Calculated properties

When a Hg_Al center in InAlPAs in Pmm2 (substitution level 1/8) is calculated with r2SCAN+D4 (remark: doubtful: it includes the strain energy of another functional's geometry), the substitution energy E_sub is 2.29 eV. We ran MACE-MPA-0 (machine-learned potential) on a S_Se center (next to 4 Zn) in Cd2Zn3Se3Te2 in Cm (substitution level 1/9) and found that its substitution energy E_sub is 0.08 eV. When a Ti_Al center in ScAlCl6 in R-3 (substitution level 1/4) is calculated with DFT (PBE), the substitution energy E_sub is -0.45 eV. When a Se_As center in boron subarsenide (B6As) (substitution level 1/4) is calculated with DFT (r2SCAN) (remark: doubtful: it includes the strain energy of another functional's geometry), the substitution energy E_sub is 1.62 eV. We ran DFT (PBEsol) on a Sr_Ba center in BaAlSi in P-6m2 (substitution level 1/8) and found that its substitution energy E_sub is 0.03 eV. We ran PET-OMat-S (machine-learned potential) on an Al_Ge center (site 1 of 3) in SnGe3Si2N8 in Pm (substitution level 1/6) and found that its substitution energy E_sub is -1.62 eV. When a Cd_Ti center (site 2 of 2) in Ti4C3 in R-3m (substitution level 1/16) is calculated with DFT (PBEsol), the substitution energy E_sub is 2.96 eV. We ran DFT (PBEsol) on a Se_As center in LiBeAs in P4/nmm (substitution level 1/8) (remark: doubtful) and found that its substitution energy E_sub is 0.41 eV. We ran DFT (PBEsol) on Au substituting for Mg in Mg3CuO4 in Pm-3m (1 in 12) and found that its substitution energy E_sub is 8.18 eV. When a P_Si center in Ge7Si in Amm2 (substitution level 1/4) is calculated with DFT (PBEsol) (remark: doubtful), the substitution energy E_sub is 0.38 eV. We ran DFT-LDA on a Sn_Al center (site 2 of 2) in Al2AsSb in P2 (substitution level 1/12) and found that its substitution energy E_sub is 1.37 eV. We ran DFT (PBEsol) on a Zn_Pt center in W6RhPt in P4/mmm (substitution level 1/4) and found that its substitution energy E_sub is 1.15 eV. When a P_Ge center in 3C-germanium carbide (substitution level 1/16) is calculated with DFT (PBEsol), the substitution energy E_sub is 0.67 eV. We ran r2SCAN+D3(BJ) on an As_Se center in CdI2-type hafnium diselenide (substitution level 1/18) (remark: doubtful) and found that its substitution energy E_sub is 2.25 eV. When a Be_Al center in Ga2AlSb3 in P3m1 (substitution level 1/4) is calculated with SevenNet-l3i5 (machine-learned potential), the substitution energy E_sub is 0.52 eV. We ran PET-OMat-S+D3(BJ) (machine-learned potential) on a Bi_Sn center (site 1 of 2) in Sn3GeSe8 in P-3m1 (substitution level 1/9) and found that its substitution energy E_sub is 0.81 eV. We ran rev-vdW-DF2 on a Sn_As center in RhAsI in P3m1 (substitution level 1/9) (remark: doubtful: it includes the strain energy of another functional's geometry) and found that its substitution energy E_sub is 0.29 eV. When a Cd_Ag center in Zr3Ag in P4/mmm (doped at 1 in 8, biaxially strained by -1% in the (001) plane) is calculated with DFT (r2SCAN) (remark: doubtful: it includes the strain energy of another functional's geometry), the substitution energy E_sub is -0.50 eV. We ran DFT (PBEsol) on I substituting for Te in MnTe in Cmcm (1 in 16) and found that its substitution energy E_sub is 0.29 eV. We ran DFT (r2SCAN) on a Sb_Ta center in TaWS3Te in P3m1 (substitution level 1/4) (remark: doubtful: it includes the strain energy of another functional's geometry) and found that its substitution energy E_sub is 4.51 eV. When a Ge_In center (site 3 of 3) in Ga2In3As5 in Cm (substitution level 1/9) is calculated with r2SCAN+D3(BJ) (remark: doubtful), the substitution energy E_sub is 1.07 eV. We ran PET-OMAD-S (machine-learned potential) on an I_Se center in cubic palladium diselenide (substitution level 1/16) and found that its substitution energy E_sub is 0.65 eV. When a Sn_Al center (site 1 of 4) in Al4HfZrC5 in Cm (substitution level 1/12) is calculated with DFT (PBE) (remark: doubtful), the substitution energy E_sub is 2.02 eV. When a Cl_S center (next to 3 Mo) in TaMoS2Se2 in P3m1 (doped at 1 in 8, biaxially strained by -1.5% in the (0001) plane) is calculated with rev-vdW-DF2 (remark: doubtful: it includes the strain energy of another functional's geometry), the substitution energy E_sub is 0.57 eV.